elementary step Al(CH3CH(CH2)CH3)3Cl* + RuCl3* → Al(CH3CH(CH2)CH3)2Cl* + Ru(CH3CH(CH2)CH3)Cl3* on the Al termination of RuAl(100) by rev-vdW-DF2 (remark: this method puts whole depositions too far uphill; a bond is so stretched that an adsorbate may be little more than its pieces) => reaction energy at infinite separation of the adsorbed species -0.80 eV
nonpolar orthorhombic Pbcn polymorph of HfO2 at an Ni cation fraction of 6.25% and a compensating O-vacancy site fraction of 3.12%, fully relaxed, single Hf30Ni2O62 SQS by r2SCAN meta-GGA (remark: not checked against measurements) => computed band gap Eg (counting any defect levels) 2.48 eV
gaseous NiOF⁺, quintet, cation of: fluorooxonickel by ωB97M-V//ωB97X-D3(BJ) (remark: the singlet is spin-contaminated, so the true gap may differ much; a ground state's spin is unsure) => spin-splitting energy E_singlet − E_quintet (no ZPE) 0.08 eV
carbon [Fd-3m], Re_C center, chemical potentials referenced to the elemental phases by r²SCAN with HSE06 band edges (remark: not converged with the cell's size; not checked against measurements) => formation energy ΔEf with the Fermi level at the center of the bandgap 12.64 eV, equilibrium charge state for a mid-gap Fermi level 0.00 e
cleavage of the PO(OH)2–OH bond in gas-phase H3PO4, parent molecule: phosphoric acid by CCSD(T)//ωB97X-D3(BJ) (remark: not checked against measurements) => BDE at 0 K 5.21 eV
sinoite (disilicon dinitride oxide), H_i center, total magnetic moment 0 μB for q = +1 and 1 μB for q = 0 by HISS (remark: a lower electronic state was found; one charge is never the lowest (negative U); from an extrapolated curve; such values missed their lab check) => Franck–Condon relaxation energy in charge state 0 after a vertical transition from charge state +1 3.44 eV
CH3CH2CH2CH3* → CH3CH2CH2CH2* + H* on the Si-terminated (10-11) surface of hexagonal MoSi2 by harmonic transition-state theory on rev-vdW-DF2 (remark: this method missed its lab check on barriers) => log10(kf/s⁻¹) at 200 °C -3.1, log10(kf/s⁻¹) at 300 °C -0.5, log10(kf/s⁻¹) at 400 °C 1.3, log10 of the backward rate constant in site⁻¹ s⁻¹ at 300 °C and unit coverages -2.1, log10 of the probability of reaction per surface impingement from the gas at 300 °C -12.5
ordered Ga0.125Al0.875N [Cm], Be_Al center, chemically ordered alloy, 4b site, 4 N neighbors, mean bond length 1.89 Å by HSE06 hybrid DFT (remark: the host's gap may be too narrow; not checked against measurements) => acceptor ionization energy (0/−1) 0.94 eV, (0/−1) acceptor level below the conduction band 4.29 eV
the gas-phase ion-pair formation e⁻ + HfCl3(NMe2) → HfCl2(NMe2)⁺ + Cl⁻ + e⁻ by ωB97M-V//ωB97X-D3(BJ) (remark: not checked against measurements) => thermochemical threshold Eth(0 K) 8.53 eV
Sc at the (11-21)[1-100] symmetric tilt grain boundary in hcp Ru, substituting for Ru, 4.77 solute atoms per nm² by PBEsol + Landauer transport (remark: the same calculation in r2SCAN missed its lab check on pure metals' clean boundaries; may not be converged) => impurity-induced excess boundary resistance (resistance × area) 0.278 fΩ m², AR 0.676 fΩ m², mean electron reflection probability 51.4 %, Landauer–Büttiker conductance per unit area 0.7603 ×10¹⁵ S/m²
4H-silicon carbide, O_i–N_i center, 4H polytype, charge -1, Cs symmetry, local vibrational mode: the 5th highest of 5, in a phonon gap by r2SCAN meta-GGA (remark: its lab check passed, but had no case like this) => isotopic shift in harmonic frequency on replacing the defect's ¹⁴N with ¹⁵N -2.0 cm^-1, ν_harm(¹⁸O) − ν_harm(¹⁶O) for isotopic substitution of the defect O -2.3 cm^-1
chlorine–ruthenium neutral-atom pair in isolation, head-on approach along the lowest potential curve found, at the stated c.m. energy by scalar-relativistic PBE0 (remark: not checked against measurements) => r_min at 1 eV 1.680 Å, r_min at 3 eV 1.614 Å, r_min at 10 eV 1.466 Å, r_min at 30 eV 1.261 Å, r_min at 100 eV 1.011 Å, r_min at 300 eV 0.793 Å